When the (10-10) surface of CdZn3Se4 (P63mc) is calculated with r2SCAN+rVV10, the surface formation energy is 0.47 J/m².
When the (110) surface plane of orthorhombic In2Cu2Pd5 (No. 63) is calculated with DFT (r2SCAN), the surface formation energy is 1.49 J/m².
When the (001) surface plane of tetragonal MnBiCa2Se4 (No. 123) is calculated with r2SCAN+rVV10 (remark: perhaps lowered by a distortion), the surface formation energy is 0.43 J/m².
When the (11-20) surface plane of trigonal CdCeN2 (No. 156) is calculated with DFT (r2SCAN), the surface formation energy is 1.13 J/m².